Calculated properties

At the DD-PBE0 on HSE06 geometries level, N on O's site next to N on O's site in α-Al2O3 in R-3c (charge +2, spin 1, about C1 symmetry, nucleus: Al with 5 O at 1.79 to 1.98 Å and 1 N at 2.25 Å, 2.25 Å from the atom with the most spin) shows a quadrupole coupling eQVzz/h of ²⁷Al of 4.46 MHz and a net spin on the atom (in its Voronoi cell) of 0.027 electrons.